Simulation summary

HSE06 with spin–orbit coupling predicts that SnZrTe4 in No. 36 has a 300 K intrinsic carrier concentration of 6.8e+14 per cm³, a 600 K intrinsic carrier concentration of 2.9e+17 per cm³ and a 900 K intrinsic carrier concentration of 3.1e+18 per cm³.
r2SCAN with spin–orbit coupling predicts that Bi2O2Te in I4/mmm (remark: The undoped crystal's own electrons and holes change the coefficient by 10 μV/K or more up to 10²⁰ per cm³ at 300 K, up to 10²⁰ at 600 K and up to 10²⁰ at 900 K, and the second set's often at heavier doping and lower temperature too. Those values, of which some even have their sign reversed, hang on the overlap, and on giving electrons and holes the same relaxation time. r2SCAN can close a real gap. HSE06 gives these bands a gap of 0.05 eV) has a 300 K intrinsic carrier concentration of 3.9e+19 per cm³, a 600 K intrinsic carrier concentration of 7.4e+19 per cm³ and a 900 K intrinsic carrier concentration of 1.2e+20 per cm³.
HSE06 with spin–orbit coupling gives InBiS3 in No. 11 a 900 K intrinsic carrier concentration of 3e+16 per cm³.
HSE06 with spin–orbit coupling predicts that A15 Ta3Sb has a 300 K intrinsic carrier concentration of 4.8e+20 per cm³, a 600 K intrinsic carrier concentration of 5.7e+20 per cm³ and a 900 K intrinsic carrier concentration of 7.3e+20 per cm³.
r2SCAN with spin–orbit coupling predicts that Ca4PNSe in Cmcm has a 600 K intrinsic carrier concentration of 5.6e+14 per cm³ and a 900 K intrinsic carrier concentration of 4.7e+16 per cm³.
r2SCAN with spin–orbit coupling gives MgCd4Te5 in I-4m2 a 900 K intrinsic carrier concentration of 8.3e+15 per cm³.
HSE06 with spin–orbit coupling gives VCu3Te3S in No. 160 a 600 K intrinsic carrier concentration of 7.9e+15 per cm³ and a 900 K intrinsic carrier concentration of 4.1e+17 per cm³.
r2SCAN with spin–orbit coupling gives Bi2OSe2 in Cmc21 (remark: The undoped crystal's own electrons and holes change the coefficient by 10 μV/K or more up to 10¹⁸ per cm³ at 600 K and up to 10¹⁹ at 900 K, and the second set's often at heavier doping and lower temperature too. Those values, of which some even have their sign reversed, hang on the gap, and on giving electrons and holes the same relaxation time. r2SCAN usually makes a gap too narrow. HSE06 gives these bands a gap of 0.79 eV) a 300 K intrinsic carrier concentration of 7e+13 per cm³, a 600 K intrinsic carrier concentration of 7.9e+16 per cm³ and a 900 K intrinsic carrier concentration of 1.3e+18 per cm³.
HSE06 with spin–orbit coupling gives PdNa2H2 in No. 139 a 300 K intrinsic carrier concentration of 1.8e+20 per cm³, a 600 K intrinsic carrier concentration of 2.1e+20 per cm³ and a 900 K intrinsic carrier concentration of 2.5e+20 per cm³.
r2SCAN with spin–orbit coupling gives low-temperature Ru2Ge3 (remark: The undoped crystal's own electrons and holes change the coefficient by 10 μV/K or more up to 10¹⁸ per cm³ at 600 K and up to 10¹⁹ at 900 K, and the second set's often at heavier doping and lower temperature too. Those values hang on the gap, and on giving electrons and holes the same relaxation time. In the DFT code and without spin-orbit coupling, HSE06 gives these bands a gap of 0.87 eV) a 300 K intrinsic carrier concentration of 8.5e+14 per cm³, a 600 K intrinsic carrier concentration of 4.1e+17 per cm³ and a 900 K intrinsic carrier concentration of 4.8e+18 per cm³.
hybrid DFT (HSE06) gives InMgHo in No. 189 a 300 K intrinsic carrier concentration of 3.6e+20 per cm³, a 600 K intrinsic carrier concentration of 3.9e+20 per cm³ and a 900 K intrinsic carrier concentration of 4.4e+20 per cm³.
r2SCAN with spin–orbit coupling gives Cd2HgTe3 in No. 9 (remark: The undoped crystal's own electrons and holes change the coefficient by 10 μV/K or more up to 10¹⁸ per cm³ at 600 K and up to 10¹⁹ at 900 K, and the second set's often at heavier doping and lower temperature too. Those values, of which some even have their sign reversed, hang on the gap, and on giving electrons and holes the same relaxation time. r2SCAN usually makes a gap too narrow. HSE06 gives these bands a gap of 0.72 eV) a 300 K intrinsic carrier concentration of 1.2e+15 per cm³, a 600 K intrinsic carrier concentration of 1.6e+17 per cm³ and a 900 K intrinsic carrier concentration of 1.1e+18 per cm³.
r2SCAN with spin–orbit coupling gives Sr3BaSi2 in No. 26 (remark: The undoped crystal's own electrons and holes change the coefficient by 10 μV/K or more up to 10¹⁹ per cm³ at 600 K and up to 10²⁰ at 900 K, and the second set's often at heavier doping and lower temperature too. Those values, of which some even have their sign reversed, hang on the gap, and on giving electrons and holes the same relaxation time. r2SCAN usually makes a gap too narrow. HSE06 gives these bands a gap of 0.56 eV) a 300 K intrinsic carrier concentration of 8.4e+15 per cm³, a 600 K intrinsic carrier concentration of 8.5e+17 per cm³ and a 900 K intrinsic carrier concentration of 6.8e+18 per cm³.
HSE06 with spin–orbit coupling gives Ga4GeSb2Te in I-42m a 600 K intrinsic carrier concentration of 1.1e+16 per cm³ and a 900 K intrinsic carrier concentration of 2.7e+17 per cm³.
r2SCAN with spin–orbit coupling predicts that Zn2CdSe3 in No. 9 has a 900 K intrinsic carrier concentration of 3.1e+15 per cm³.
r2SCAN with spin–orbit coupling predicts that TiTeSe4 in No. 74 (remark: The undoped crystal's own electrons and holes change the coefficient by 10 μV/K or more up to 10¹⁸ per cm³ at 300 K, up to 10¹⁹ at 600 K and up to 10²⁰ at 900 K, and the second set's often at heavier doping and lower temperature too. Those values hang on the gap, and on giving electrons and holes the same relaxation time. r2SCAN usually makes a gap too narrow. HSE06 gives these bands a gap of 0.45 eV) has a 300 K intrinsic carrier concentration of 2.5e+17 per cm³, a 600 K intrinsic carrier concentration of 5.1e+18 per cm³ and a 900 K intrinsic carrier concentration of 2.6e+19 per cm³.
r2SCAN with spin–orbit coupling predicts that Au2Ba4AsP in No. 10 (remark: The undoped crystal's own electrons and holes change the coefficient by 10 μV/K or more up to 10¹⁹ per cm³ at 600 K and up to 10²⁰ at 900 K, and the second set's often at heavier doping and lower temperature too. Those values, of which some even have their sign reversed, hang on the gap, and on giving electrons and holes the same relaxation time. r2SCAN usually makes a gap too narrow. HSE06 gives these bands a gap of 0.93 eV) has a 600 K intrinsic carrier concentration of 3.3e+17 per cm³ and a 900 K intrinsic carrier concentration of 6.4e+18 per cm³.
r2SCAN with spin–orbit coupling predicts that HgP2 in No. 160 (remark: The undoped crystal's own electrons and holes change the coefficient by 10 μV/K or more up to 10¹⁸ per cm³ at 600 K and up to 10¹⁹ at 900 K, and the second set's often at heavier doping and lower temperature too. Those values, of which some even have their sign reversed, hang on the gap, and on giving electrons and holes the same relaxation time. r2SCAN usually makes a gap too narrow. HSE06 gives these bands a gap of 0.66 eV) has a 600 K intrinsic carrier concentration of 3.6e+17 per cm³ and a 900 K intrinsic carrier concentration of 5.9e+18 per cm³.
HSE06 with spin–orbit coupling predicts that Cd2CaAs2 in No. 164 has a 600 K intrinsic carrier concentration of 1.7e+15 per cm³ and a 900 K intrinsic carrier concentration of 6.7e+16 per cm³.
r2SCAN with spin–orbit coupling predicts that CuMg2Ca2P3 in No. 194 (remark: The undoped crystal's own electrons and holes change the coefficient by 10 μV/K or more up to 10¹⁹ per cm³ at 900 K, and the second set's often at heavier doping and lower temperature too. Those values hang on the gap, and on giving electrons and holes the same relaxation time. r2SCAN usually makes a gap too narrow. HSE06 gives these bands a gap of 1.15 eV) has a 600 K intrinsic carrier concentration of 6.3e+16 per cm³ and a 900 K intrinsic carrier concentration of 1.3e+18 per cm³.
r2SCAN with spin–orbit coupling predicts that VCu3O4 in No. 121 (remark: The undoped crystal's own electrons and holes change the coefficient by 10 μV/K or more up to 10²⁰ per cm³ at 600 K and up to 10²⁰ at 900 K, and the second set's often at heavier doping and lower temperature too. Those values, of which some even have their sign reversed, hang on the gap, and on giving electrons and holes the same relaxation time. r2SCAN usually makes a gap too narrow. HSE06 gives these bands a gap of 1.79 eV) has a 300 K intrinsic carrier concentration of 2e+16 per cm³, a 600 K intrinsic carrier concentration of 3.8e+18 per cm³ and a 900 K intrinsic carrier concentration of 2.9e+19 per cm³.
r2SCAN with spin–orbit coupling gives CuYSrTeS2 in No. 63 (remark: The undoped crystal's own electrons and holes change the coefficient by 10 μV/K or more up to 10¹⁸ per cm³ at 900 K, and the second set's often at heavier doping and lower temperature too. Those values hang on the gap, and on giving electrons and holes the same relaxation time. r2SCAN usually makes a gap too narrow. HSE06 gives these bands a gap of 1.42 eV) a 600 K intrinsic carrier concentration of 8.1e+15 per cm³ and a 900 K intrinsic carrier concentration of 3.2e+17 per cm³.
r2SCAN with spin–orbit coupling predicts that Cs2S3 in No. 36 (remark: The undoped crystal's own electrons and holes change the coefficient by 10 μV/K or more up to 10¹⁸ per cm³ at 900 K, and the second set's often at heavier doping and lower temperature too. Those values hang on the gap, and on giving electrons and holes the same relaxation time. r2SCAN usually makes a gap too narrow. HSE06 gives these bands a gap of 2.41 eV; The holes are so heavy that they may hop rather than move in bands, which the calculation assumes) has a 900 K intrinsic carrier concentration of 1.4e+16 per cm³.
r2SCAN with spin–orbit coupling gives SnZnCu2Se3S in No. 8 (remark: The undoped crystal's own electrons and holes change the coefficient by 10 μV/K or more up to 10¹⁹ per cm³ at 300 K, up to 10²⁰ at 600 K and up to 10²⁰ at 900 K, and the second set's often at heavier doping and lower temperature too. Those values, of which some even have their sign reversed, hang on the gap, and on giving electrons and holes the same relaxation time. r2SCAN usually makes a gap too narrow. HSE06 gives these bands a gap of 0.68 eV) a 300 K intrinsic carrier concentration of 8.6e+17 per cm³, a 600 K intrinsic carrier concentration of 5.7e+18 per cm³ and a 900 K intrinsic carrier concentration of 2.1e+19 per cm³.